Within PBEsol on HSE06 geometries, Lu substituting for Hf complexed with Zr substituting for Hf (Lu_Hf–Zr_Hf) in monoclinic hafnium oxide in #14 (charge +1, spin 1, about C1 symmetry, nucleus: Lu with 7 O at 2.13 to 2.43 Å, part of the defect, 2.25 Å from the atom with the most spin) is found to have a net spin on the atom (in its Voronoi cell) of 0.032 electrons.